{"compound": "Si: silicon with 2 Si removed, in charge state +1, structure 0b5662", "method": "r2SCAN", "ΔE vs. initial structure [eV]": -1.66}